With r2SCAN+rVV10, we obtain for one Ir atom on free-standing graphene with a six-atom hole (one ring) whose 6 rim atoms each carry one F (where it lands) a Bader charge of Ir of 0.16 e, an Ir magnetic moment (Hirshfeld) of 0.62 Bohr magnetons, a total spin magnetic moment of 1 Bohr magnetons and a minimum Ir–C separation of 1.97 Å.

Calculations on a surface Ir atom (bonded to 9 Ir, and to In of the adsorbate; level with the adsorbate-free surface's top heavy atom; one of 3 alike) beside the adsorbed product of the step InMe3 → InMe2* + Me* on clean (111) surface of iridium (0.98 nm⁻² coverage) with r2SCAN on r2SCAN+rVV10 geometries (remark: the product may have lower forms) yield a Q_Bader of Ir (ground state) of -0.16 e, an atoms-in-molecules (AIM) charge on Ir with the core vacancy present and its charge counted of -0.30 e and a range of initial-state Ir 4f7/2 core-level shifts among like atoms (max − min) of 0.07 eV.

With DFT (r2SCAN), we obtain for interstitial Ir in β-Si3N4 (P63/m) (charge -1, atom: Ir with 4 N at 2.15 to 2.78 Å and 4 Si at 2.29 to 2.72 Å, part of the defect) a QTAIM atomic charge of Ir in the ground state of -0.82 e.

Calculations on one Ir atom on free-standing pristine monolayer 1T-ZrS2 (where it lands) with r2SCAN+rVV10 yield a Bader charge of Ir of -0.08 e, an Ir magnetic moment (Hirshfeld) of 0.54 Bohr magnetons, a total spin magnetic moment of 1 Bohr magnetons, a minimum Ir–S separation of 2.27 Å and a minimum Ir–Zr separation of 2.82 Å.